| crystal | case | method | remark | core-level Ir 4f7/2 binding energy (from the Fermi level, calibrated to one measured line) [eV] | core-level Ir 4f7/2 binding-energy shift (relative to the substrate's own line) [eV] |
|---|---|---|---|---|---|
| bare Ir(111) | surface Ir atom (bonded to 9 Ir, and to N of the adsorbate; 0.1 Å above the adsorbate-free surface's top heavy atom) beside reacted SiMe3(NHSiMe3) (split into C4H13NSi2 (on Ir) and 2 × CH3 (on Ir)), coverage 0.98 per nm² | PBEsol ΔSCF on r²SCAN+rVV10 geometries | its lab check passed, but had no case like this; other products may be lower | 60.77 | -0.04 |